Computed values

B1 In5 P6 (space group C2/m, No. 12), at 5 GPa; DFT (PBEsol); longest distance from In to its first shell of neighbours: 2.759 Å; change in volume: -5.976 %
ε-Au3In; DFT (r2SCAN); longest distance from In to its first shell of neighbours: 3.036 Å
As5 Ga1 In5 N1 (space group Cm, No. 8), at 4 GPa; DFT (r2SCAN); longest distance from In to its first shell of neighbours: 2.665 Å; change in volume: -5.348 %
Zn4InPbSi2As8 (space group Amm2); DFT (r2SCAN); longest distance from In to its first shell of neighbours: 2.638 Å
In2 Lu1 Ni1 (space group Cmcm, No. 63), under biaxial strain of -1.2% in the (001) plane; DFT (r2SCAN); longest distance from In to its first shell of neighbours: 3.340 Å; strain normal to the (001) plane: 1.448 %
ordered In0.75Ga0.25As0.5Sb0.5 (space group Amm2, No. 38), under biaxial strain of +1% in the (010) plane; DFT (r2SCAN); longest distance from In to its first shell of neighbours: 2.816 Å; strain normal to the (010) plane: -0.627 %
Fe1 In1 Y1 (space group C2/m, No. 12), at 6 GPa; DFT (PBEsol); longest distance from In to its first shell of neighbours: 2.667 Å; change in volume: -5.970 %
In2 Te1 (space group Fmm2, No. 42), +5.4% [100]/[010] shear strain; DFT (r2SCAN) (remark: doubtful); longest distance from In to its first shell of neighbours: 3.280 Å
C20H16Br4InS8Se8 (space group P-1, No. 2), at 2 GPa; r²SCAN+D3(BJ); longest distance from In to its first shell of neighbours: 2.516 Å; change in volume: -10.96 %
Al1 Ga2 In3 P6 (space group Pm, No. 6), at 6 GPa; DFT (r2SCAN); longest distance from In to its first shell of neighbours: 2.513 Å; change in volume: -6.447 %
As4 B2 In3 Sb1 (space group Imm2, No. 44); DFT (r2SCAN); longest distance from In to its first shell of neighbours: 2.775 Å
Ga1 In1 S3 (space group Cmc21, No. 36), ε_[001] = -0.5%, uniaxial; r²SCAN+D3(BJ); longest distance from In to its first shell of neighbours: 2.674 Å; mean transverse strain: 0.117 %
Ge3 In8 (space group C2/m, No. 12), under biaxial strain of +2.4% in the (001) plane; DFT (PBEsol); longest distance from In to its first shell of neighbours: 3.520 Å
Ga3 In1 N3 Sb1 (space group Cm, No. 8), under biaxial strain of -1.2% in the (001) plane; DFT (r2SCAN); longest distance from In to its first shell of neighbours: 2.498 Å; strain normal to the (001) plane: 1.320 %
Au7 Cu2 In2 (space group Immm, No. 71); DFT (r2SCAN); longest distance from In to its first shell of neighbours: 3.194 Å
Ba1 In2 Ir1 (space group Cmcm, No. 63), under biaxial strain of -0.5% in the (001) plane; DFT (r2SCAN); longest distance from In to its first shell of neighbours: 3.152 Å